Calculated properties

The substitutional Mo-F pair (both on Cu sites) in Cu (copper) [Fm-3m] (108-site supercell, pair separation 2.10 Å, lattice-site separation 2.53 Å, 4 common host neighbors) was studied in RPBE on rescaled r²SCAN geometries (remark: the same calculation in r2SCAN missed its lab check on indium's pairs in Cu and Ag), where its E<sub>b</sub> (positive if bound) equals 0.197 eV.